crystal & space group & theory & result \\
\hline
monoclinic Ni$_8$AlGe$_2$ & C2/m, #12 & r2SCAN & interband ε2 (0.5 eV) 80; interband ε2 (0.75 eV) 50; interband ε2 (1 eV) 37; interband ε2 (1.25 eV) 30; interband ε2 (1.5 eV) 24; interband ε2 (2 eV) 15 \\
tetragonal Nb$_4$GeB & P4/mcc, #124 & r2SCAN & interband ε2 (0.5 eV) 53; interband ε2 (0.75 eV) 48; interband ε2 (1 eV) 41; interband ε2 (1.25 eV) 37; interband ε2 (1.5 eV) 34; interband ε2 (2 eV) 29 \\
monoclinic ScNiZn$_4$ & C2/m, #12 & r2SCAN & interband ε2 (3 eV) 15; interband ε2 (5 eV) 6.2 \\
cubic TmHg & Pm$\bar{3}$m, #221 & r2SCAN & interband ε2 (3 eV) 14; interband ε2 (5 eV) 4.2 \\